Simulation summary

Calculations on Ta4AuIn3 in P4/mmm with SevenNet-l3i5 (machine-learned potential) (remark: without LO-TO splitting) yield a top zone-centre optical mode of 161 1/cm.
Calculations on BaSbO2Cl in Cmcm with r2SCAN+D3(BJ)-ATM yield an εs of 10.2.
With DFT-PBEsol, we obtain for CaBeSSe in P3m1 a ρ_calc of 2.950 g/cm^3, an avg. NN distance rNN of 2.343 Å, a lattice parameter a of 3.848 Å, a unit-cell parameter c of 7.031 Å and a ⟨dNN⟩ (Ca site, 4-fold coordination) of 2.693 Å.
Calculations on Cu2AlBS4 in I-4 (-0.8% biaxial strain in the (001) plane) with DFT-HSE06 yield an atomic volume of 16.2 A^3/atom.
Calculations on Hf2S in P63/mmc (-2.4% biaxial strain in the (10-10) plane) with DFT-HSE06 yield a calculated Eg of 0.00 eV.
With AM05, we obtain for ZrLiAsO5 in C2/c an atomic volume of 13.7 A^3/atom.
Calculations on AlSc2SiGe in Imm2 with DFT-PBEsol yield a bulk modulus B0 of 100 GPa.
Calculations on VZn2AcN4 in I-42m (ε = +2% along [001], all other strain components zero) with MACE-MPA-0+D3(BJ) (machine-learned potential) yield a uniaxial stress (+ tensile, − compressive) of 2.794 GPa.
Calculations on Mn2HgCd3Te6 in P3m1 with r2SCAN+rVV10 (remark: not the ground state) yield an electron effective mass m* of 0.07 mₑ.
With OFR2, we obtain for Cu2ZrGe2 in I4/mmm a formation energy from the elements of -0.31 eV/atom.
With DFT-HSE06, we obtain for RuHfK2O6 in Fm-3m (remark: doubtful: it includes the strain energy of another functional's geometry) a formation energy from the elements of -1.86 eV/atom.
Calculations on Fr2PIBr4 in I4mm with PET-MAD-S 1.6 (machine-learned potential) yield a bulk modulus B0 of 13 GPa.
Calculations on MoHf2 in Cmcm (ε = +2% along [010], all other strain components zero) with DFT-PBEsol yield a mean density of states in a window of roughly ±0.2 eV centred on EF of 1.200 states/eV per atom, a strain energy of 4.639 meV/atom and a uniaxial stress (+ tensile, − compressive) of 3.743 GPa.
With PET-OMAD-S (machine-learned potential), we obtain for SnIn2Se4 in C2/m (remark: without LO-TO splitting) a top zone-centre optical mode of 186 1/cm.
With SCAN+rVV10, we obtain for Rb2LuScS4 in P-3m1 a directionally averaged hole effective mass (harmonic mean) of 0.611 mₑ.
With DFT-HSE06, we obtain for Cu3Co6NbTa2 in Immm an atomic volume of 12.1 A^3/atom.